Calculated properties

[HSE06-D3(BJ)//r2SCAN+rVV10] uncovered GaN (10-10) crystal face, etch step HBr(g) → Br (on 1 Ga) + H (on 1 N) (HBr splitting its H-Br bond, starting over Ga and N), 0.99 nm² cell (remark: not checked against measurements): energy change on forming the product from the separated reactants = -3.42 eV
[r2SCAN+rVV10] monoclinic HfO2 (-111), hydroxylated to 2.3 terminal and 2.3 bridging OH per nm², with 0.8 HCl adsorbed per nm², 1.31 nm² cell: Q_Bader (mean) of added H bound to 1 O = 0.65 e, mean H-O bond distance for added H coordinated to 1 O = 1.018 Å
[binary-encounter-Bethe (BEB) theory on Hartree-Fock orbitals with an ωB97M-V threshold] gaseous PtMe2, name: dimethylplatinum (remark: not checked against measurements; Hartree-Fock's electronic state may differ from DFT's): 10 eV total electron ionisation (EI) cross-section = 0.302 Å², 12 eV total electron ionisation (EI) cross-section = 0.931 Å², 15 eV total electron ionisation (EI) cross-section = 2.39 Å², 20 eV total electron ionisation (EI) cross-section = 5.33 Å², 30 eV total electron ionisation (EI) cross-section = 9.22 Å², 50 eV total electron ionisation (EI) cross-section = 12.3 Å²
[rev-vdW-DF2] reaction HfCl* → Hf* + Cl* on Si-terminated HfSi(210) (axes b < c < a) (remark: this method puts whole depositions too far uphill): reaction energy with each species adsorbed separately = 0.97 eV
[PBE0-D3(BJ)//ωB97X-D3(BJ)] gas-phase DEA channel TiCl2(OH)2 + e⁻ → TiCl2(OH)⁻ + OH (remark: not checked against measurements; a structure keeps a stray imaginary mode): E_th (thermochemical, 0 K) = 2.91 eV
[HSE] beta-silicon nitride, C–B complex (C_Si–B_Si), in its lowest form at each charge (remark: the pair may not be bound; not checked against measurements): hydrostatic strain-induced shift in formation energy for charge state q = -1 at ΔV/V = -1.5%, with E_F at the valence band maximum = -449 meV, hydrostatic strain-induced shift in formation energy for charge state q = -1 at ΔV/V = +1.5%, with E_F at the valence band maximum = 430 meV, formation enthalpy change of the defect in charge state -1 with -2% equibiaxial strain in the (001) plane, Fermi energy at the valence-band edge = -981 meV, formation enthalpy change of the defect in charge state -1 with +2% equibiaxial strain in the (001) plane, Fermi energy at the valence-band edge = 876 meV, change in defect formation energy at -1% strain under uniaxial stress along [100] for charge state -1, most favorable orientation, Fermi level at the VBM = -152 meV, change in defect formation energy at +1% strain under uniaxial stress along [100] for charge state -1, most favorable orientation, Fermi level at the VBM = 123 meV
[r²SCAN] InGaZnO4 (amorphous, quench rate = 3 K/ps), O atom (bonded to 2 In, 1 Ga and 1 Zn; 3.85 Å from the defect) at an O vacancy holding one H (charge -1; as H on metal; the missing O was bonded to 2 Ga and 1 Zn; nearest metals Zn at 1.4 Å, Ga at 1.4 Å, Ga at 2.0 Å, Zn at 3.4 Å and Zn at 3.7 Å) (remark: not checked against measurements; a learned potential made the glass; it may ionize in a larger cell; metals trap two of the electrons, and in HSE06 such forms are almost never as stable as charge +1; without the cell's charged background, about 0.2 eV higher per unit of positive charge; with the core hole its sign may differ): initial-state oxygen 1s core-electron binding energy minus its mean value in the film without defects = 0.14 eV, initial-state contribution to the O 1s binding energy shift, referenced to the same atom with no defect present = 0.00 eV
[GGA-PBEsol] RuAl (ruthenium aluminide) in #221, [010]-oriented step edge on the aluminum-terminated (100) face, unreconstructed, one layer high, from the vicinal (301) surface with terraces 8.9 Å wide, lowest-energy edge termination in PBEsol at midway chemical potentials, whose least coordinated atom is Al with 6 neighbours, with 0.5 more Al atoms per period than the crystal and its terraces would have (remark: the same calculation in r2SCAN+rVV10 missed its lab check): ledge energy per edge period with μ at the mean of its pure-element bounds = 962 meV, ledge energy per unit length at the centre of the chemical potential window set by the pure elements = 323.2 meV/Å, ruthenium-rich step-edge formation energy per repeat (μ_Ru at its pure-element value) = 1270 meV, aluminum-rich step-edge formation energy per repeat (μ_Al at its pure-element value) = 655 meV
[r²SCAN] amorphous In-Ga-Zn oxide (In:Ga:Zn = 4:1:1), O atom (bonded to 2 In and 2 Zn; 2.59 Å from the defect) at interstitial H (charge -1; as H on metal; nearest metals In at 1.8 Å, Zn at 2.1 Å, In at 2.6 Å, Zn at 2.8 Å and In at 3.0 Å) (remark: such values missed their lab check; a learned potential made the glass; usually not the lowest form at this charge): ¹⁷O QCC (C_Q) = -1.61 MHz, η (EFG) = 0.60
[RPBE//r2SCAN+rVV10] rearranged hydroxylated hexagonal La2O3(0001) surface with OH groups, after substitution of F for 7.5 OH per nm², reaction OH(surface) + 1/2 F2(g) → F(surface) + 1/2 O2(g) + 1/2 H2(g), 1.20 nm² cell (remark: not checked against measurements): average reaction energy from zero to this coverage = -1.21 eV
[GGA-PBEsol] (Be, Ge)-codoped w-AlN with Be on 25% and Ge on 25% of cation sites, stress-free, one quasi-random Al24Be12Ge12N48 cell: longitudinal acoustic velocity along c (open circuit) = 9.84 km s⁻¹
[r2SCAN+rVV10] Si(111) with a full layer of H, one on each top Si atom, etch step (*Si)GeF3 + F2(g) → *SiF + GeF4(g) (F2 breaking the last Ge-Si back bond), 1.15 nm² cell: length of the Si–F bond formed in the reaction, in the product geometry = 1.62 Å